Task: estimate the HSE06 result for hexagonal Ti2CSb (P6_3/mmc).
Answer: E_form -0.8 eV atom⁻¹

Q: What does WC give for Hf2RuPd (Fm-3m)?
A: The lowest optical phonon frequency at Γ (imaginary shown as negative) is 115.1 cm⁻¹.

Task: estimate the WC result for hexagonal LaPtSn (P-6m2) ((11-20) plane strained biaxially by -2.4%).
Answer: average DOS within approximately ±0.2 eV of the Fermi level 0.491 states/eV per atom and Fermi velocity averaged over the Fermi surface 4.381 10⁵ m/s

Task: estimate the LDA result for cubic LiTiPtIn (F-43m).
Answer: V/N 15 Å³/atom